First-principles data

## K3InCl4 (space group Cmmm)
r²SCAN+rVV10 results
distance to the next valence band: 1.81 eV

## Rb3Nd2SmTe6 (space group C2/m)
r²SCAN+rVV10 results
distance to the next valence band: 0.00 eV

## CaMg₂N₂ (space group No. 164)
DFT-r2SCAN results
distance to the next valence band: 0.00 eV

## K₂SnS₃ (space group No. 2)
r²SCAN+rVV10 results
distance to the next valence band: 0.01 eV

## Cs₃Sb₂Br₃Cl₆ (space group No. 164)
r²SCAN+rVV10 results
distance to the next valence band: 1.44 eV

## C₈H₂₀N₁₀Ni (space group No. 14)
r²SCAN+rVV10 results
distance to the next valence band: 0.00 eV

## CsSrHoCl6 (space group P312)
r²SCAN+rVV10 results
distance to the next valence band: 0.00 eV

## C₄H₆N₆O₃ (space group No. 15)
r²SCAN+rVV10 results
distance to the next valence band: 0.00 eV

## KSr2ScCl8 (space group P2/m)
r²SCAN+rVV10 results
distance to the next valence band: 0.18 eV

## NaSr₂AcS₄ (space group No. 10)
r²SCAN+rVV10 results
distance to the next valence band: 0.00 eV

## C₁₂H₂₀N₂O₂S (space group No. 4)
r²SCAN+rVV10 results
distance to the next valence band: 0.00 eV

## Lu2Se3 (space group Fddd)
r²SCAN+rVV10 results
distance to the next valence band: 0.00 eV